Y5Si3 (P63/mcm) by GGA-PBE => density 4.45 g/cc, signed distance to the hull of all other phases (positive above) -43 meV atom⁻¹, E_coh 5.06 eV per atom, N(EF) 0.58 per eV per atom; vs measured: density 4.56 g/cm³ (X-ray)
KNiCoF6 (Cccm) by r²SCAN+U => maximum local moment m_max 3.09 μ_B, volume magnetization μ0M 0.00 T, ferromagnetic stabilization energy relative to the lowest competing magnetic order -136 meV per magnetic atom
BaFe3(PO4)3 (Imma) by r²SCAN+U => formation energy from the elements -2.45 eV per atom
K2Na4Te3 (I4/mmm) by r²SCAN => electronic part of the relative permittivity at the r²SCAN level 3.88
MnAlI5 (C2/c) by r²SCAN+U+rVV10 => magnetization M 0.00 μB/atom
Al2Si3O8F2 (P1) by r²SCAN => density 2.86 g/cc, E_coh 6.27 eV per atom
Na2TlVSe4 (I-42m) by r²SCAN+rVV10 => formation energy from the elements -0.92 eV per atom
CsAgLaBrCl4 (Ima2) by r²SCAN+rVV10 => signed distance to the hull of all other phases (positive above) 52 meV atom⁻¹
Sr4OI6 (P63mc) by G0W0 with spin-orbit coupling => calculated bandgap 5.58 eV
FeInCrS4 (Imma) by r²SCAN => average volume per atom 19.6 A^3/atom
Tl4CdF6 (I4/mmm) by HSEsol => calculated bandgap 3.61 eV
Cs2NiHgH6 (Fm-3m) by r²SCAN+rVV10 => magnetization M 0.00 μB/atom